First-principles data

Compound, Case, Functional, Remark, Result
combined attack of HF and H3O⁺ on a Si(NH2)3-NHSi(CH3)3 cluster representing SiCN with Si–N bond rupture in aqueous medium, "3 further explicit waters, etchant at 1 mol/L, its parts already together, a second alternative to the lowest path found, associative path", PBE0-D3(BJ)/SMD//B3LYP-D4, this method missed its lab check; ωB97M-V's Si-N barriers are far below those from measured etch rates, maximum Gibbs energy rise from the reactants or any minimum to a later transition state at 25 °C 47.9 kJ mol⁻¹
In–N bond cleavage in In(OH)2(H2O)-NHIn(OH)2(H2O) (a cluster model of InN) by HF2⁻ in aqueous solution, "3 additional explicit waters, etchant concentration 1 mol/L, via initial coordination of the entering group to the metal", r2SCAN-D4/SMD//B3LYP-D4, "this method missed its lab check; the metal has fewer neighbors than in many solids, so may react far more easily than its film; the metal may hold too few waters; ωB97M-V's barriers on metals are below measured ones; forms with a further bridge, which can be much lower, were left out", maximum Gibbs energy rise from the reactants or any minimum to a later transition state at 25 °C 71.1 kJ mol⁻¹; lg(k/s⁻¹) per bond from Eyring theory at 25 °C and c(etchant) = 1 mol/L 0.3